Calculations on CrB-type HfAl (Cmcm) (partner: sapphire(0001)) with r²SCAN+rVV10 yield an adhesion energy per unit area on α-Al2O3(0001) calculated with r2SCAN+rVV10 of 1.64 J/m2.

With r²SCAN+rVV10, we obtain for tantalum beryllium germanide (Ta2Be3Ge) (#194) (partner: sapphire(0001)) an adhesion energy per unit area on α-Al2O3(0001) calculated with r2SCAN+rVV10 of 2.60 J/m2 and a r2SCAN+rVV10 ratio of work of adhesion on sapphire(0001) to work of cohesion of 0.49.